Q: What does EAM (force field) give for CoCuAl3 (R3m)?
A: The arithmetic mean of the Voigt and Reuss shear moduli is 34.27 GPa, the polycrystalline Young's modulus (Hill) is 90.61 GPa, the C11 is 143.8 GPa, the C12 is 67.10 GPa, the C13 is 56.37 GPa and the C33 is 120.8 GPa.

Task: estimate the EAM (force field) result for Ni5Pd2Co (Immm).
Answer: arithmetic mean of the Voigt and Reuss shear moduli 40.82 GPa, polycrystalline Young's modulus (Hill) 113.0 GPa, Poisson's ratio νH in the Hill approximation 0.384, polycrystalline P-wave velocity 4.764 km s⁻¹, vt (polycrystal) 2.067 km s⁻¹ and elastic-constant Debye temperature TD 301.3 K

Task: estimate the PET-OMAD-S (machine-learned potential) result for CdYCsBr6 (P312).
Answer: arithmetic mean of the Voigt and Reuss shear moduli 4.64 GPa, polycrystalline Young's modulus (Hill) 12.49 GPa, C11 22.62 GPa, C12 10.54 GPa, C13 10.50 GPa and C33 15.88 GPa

Q: What does GFN1-xTB (tight binding) give for B8N3P4As (Pmm2)?
A: The arithmetic mean of the Voigt and Reuss shear moduli is 157.9 GPa, the polycrystalline Young's modulus (Hill) is 377.1 GPa, the Poisson's ratio νH in the Hill approximation is 0.194 and the empirically estimated Vickers hardness is 23.84 GPa.

Q: What does PET-OMAD-S (machine-learned potential) give for WPd8 (I4/mmm)?
A: The arithmetic mean of the Voigt and Reuss shear moduli is 74.27 GPa, the polycrystalline Young's modulus (Hill) is 199.1 GPa, the C11 is 321.4 GPa, the C12 is 124.3 GPa, the C13 is 176.6 GPa and the C33 is 275.0 GPa.

Task: estimate the PET-MAD-S 1.6 (machine-learned potential) result for Cd2SPo (I-42d).
Answer: arithmetic mean of the Voigt and Reuss shear moduli 13.48 GPa, polycrystalline Young's modulus (Hill) 36.81 GPa, C11 56.50 GPa, C12 39.96 GPa, C13 40.43 GPa and C33 55.12 GPa

Q: What does SevenNet-0+D3(BJ) (machine-learned potential) give for BaSrTl4O4 (P2/m)?
A: The arithmetic mean of the Voigt and Reuss shear moduli is 9.07 GPa, the polycrystalline Young's modulus (Hill) is 24.97 GPa, the maximum phonon frequency at Γ (simulation cell) is 380.4 cm⁻¹, the mixing enthalpy with respect to R-3m SrTl2O2 and R-3m BaTl2O2 is 8.402 meV per atom and the Poisson's ratio νH in the Hill approximation is 0.377.

Q: What does SevenNet-0 (machine-learned potential) give for SnRhIrSc3 (I4/mmm)?
A: The arithmetic mean of the Voigt and Reuss shear moduli is 25.96 GPa, the polycrystalline Young's modulus (Hill) is 72.52 GPa, the maximum phonon frequency at Γ (simulation cell) is 206.8 cm⁻¹, the mixing enthalpy with respect to P4/mmm Sc3Ir2Sn and P4/mmm Sc3Rh2Sn is -7.753 meV per atom, the Poisson's ratio νH in the Hill approximation is 0.397 and the polycrystalline P-wave velocity is 4.356 km s⁻¹.

Q: What does PET-OMAD-S (machine-learned potential) give for Ga5Sb3Se3 (Pmm2)?
A: The arithmetic mean of the Voigt and Reuss shear moduli is 18.01 GPa, the polycrystalline Young's modulus (Hill) is 45.57 GPa, the maximum phonon frequency at Γ (simulation cell) is 269.1 cm⁻¹, the Poisson's ratio νH in the Hill approximation is 0.265, the polycrystalline P-wave velocity is 3.296 km s⁻¹ and the vt (polycrystal) is 1.863 km s⁻¹.

Q: What does SevenNet-l3i5 (machine-learned potential) give for Ga8Ni6Mg (R-3)?
A: The arithmetic mean of the Voigt and Reuss shear moduli is 37.93 GPa, the polycrystalline Young's modulus (Hill) is 102.1 GPa, the C11 is 154.0 GPa, the C12 is 79.97 GPa, the C13 is 76.96 GPa and the C33 is 235.2 GPa.

Task: estimate the SevenNet-l3i5 (machine-learned potential) result for AlGaInN2P (C2).
Answer: arithmetic mean of the Voigt and Reuss shear moduli 38.50 GPa, polycrystalline Young's modulus (Hill) 102.9 GPa, maximum phonon frequency at Γ (simulation cell) 568.7 cm⁻¹, mixing enthalpy with respect to Imm2 Ga2AlN2P and Imm2 In2AlN2P 1.555 meV per atom, Poisson's ratio νH in the Hill approximation 0.336 and empirically estimated Vickers hardness 5.814 GPa

Task: estimate the SevenNet-0 (machine-learned potential) result for RuFe3Be4Si4 (Imm2).
Answer: arithmetic mean of the Voigt and Reuss shear moduli 67.93 GPa, polycrystalline Young's modulus (Hill) 182.8 GPa, maximum phonon frequency at Γ (simulation cell) 510.2 cm⁻¹, mixing enthalpy with respect to I4mm BeRuSi and I4mm BeFeSi 51.14 meV per atom, Poisson's ratio νH in the Hill approximation 0.346 and polycrystalline P-wave velocity 7.163 km s⁻¹

Q: What does DFT-PBEsol give for BiIn2NaI6 (R3)?
A: The arithmetic mean of the Voigt and Reuss shear moduli is 2.50 GPa, the polycrystalline Young's modulus (Hill) is 7.07 GPa, the C11 is 19.47 GPa and the C12 is 16.13 GPa.

Q: What does PET-OMat-S (machine-learned potential) give for Au2Pd2Ti3Zr5 (Imm2)?
A: The arithmetic mean of the Voigt and Reuss shear moduli is 31.97 GPa, the polycrystalline Young's modulus (Hill) is 87.99 GPa, the maximum phonon frequency at Γ (simulation cell) is 237.8 cm⁻¹, the mixing enthalpy with respect to P4/mmm Zr4PdAu and P4/mmm Ti4PdAu is 27.86 meV per atom, the Poisson's ratio νH in the Hill approximation is 0.376 and the polycrystalline P-wave velocity is 4.318 km s⁻¹.

Q: What does PET-MAD-S 1.6 (machine-learned potential) give for CdHg2S2Se (Cmc21)?
A: The arithmetic mean of the Voigt and Reuss shear moduli is 14.10 GPa, the polycrystalline Young's modulus (Hill) is 38.84 GPa, the Poisson's ratio νH in the Hill approximation is 0.377, the polycrystalline P-wave velocity is 3.257 km s⁻¹, the vt (polycrystal) is 1.448 km s⁻¹ and the elastic-constant Debye temperature TD is 162.1 K.

Task: estimate the PET-OMAD-S (machine-learned potential) result for PtMo2C (P-3m1).
Answer: arithmetic mean of the Voigt and Reuss shear moduli 120.9 GPa, polycrystalline Young's modulus (Hill) 315.3 GPa, C11 377.3 GPa, C12 187.9 GPa, C13 198.3 GPa and C33 525.6 GPa